{"formula": "V_O with 2 added F near the m-HfO₂(001)/a-SiO₂ interface", "case": "defect depth 0.7 Å from interface 1, host m-HfO₂", "xc": "HSE06", "remark": "one site in one model; not checked against measurements", "binding energy (positive if bound) relative to 2 free F atoms (charge +1 before and after) [eV]": 8.66, "binding energy (positive if bound) relative to 2 free F atoms (charge 0 before and after) [eV]": 12.00, "binding energy (positive if bound) relative to 2 free F atoms (Fermi level at mid-gap of monoclinic HfO2) [eV]": 9.25, "binding energy (positive if bound) relative to 2 free F atoms (Fermi level at the CBM of monoclinic HfO2) [eV]": 12.00}
{"formula": "an O vacancy with added 2 F near the interface of amorphous La2O3 on amorphous SiO2", "case": "1.8 Å into the amorphous La2O3 from interface 1", "xc": "HSE06", "remark": "one site in one model; includes a wider rearrangement of the stack; not checked against measurements", "binding energy (positive if bound) relative to 2 free F atoms (charge 0 before and after) [eV]": 14.01, "binding energy (positive if bound) relative to 2 free F atoms (Fermi level at the CBM of amorphous La2O3) [eV]": 14.01}
{"formula": "missing oxygen atom with 2 added fluorine atoms near the monolayer-WS₂/amorphous-HfO₂ interface", "case": "1.1 angstroms inside the HfO₂ (amorphous) from interface 1", "xc": "r²SCAN+rVV10", "remark": "one site in one model; the defect moves or rebonds away from this site; a lower structure may be missing; not checked against measurements", "binding energy (positive if bound) relative to 2 free F atoms (Fermi level at the VBM of monolayer WS2) [eV]": 7.64, "binding energy (positive if bound) relative to 2 free F atoms (Fermi level at mid-gap of monolayer WS2) [eV]": 9.35, "binding energy (positive if bound) relative to 2 free F atoms (Fermi level at the CBM of monolayer WS2) [eV]": 11.06}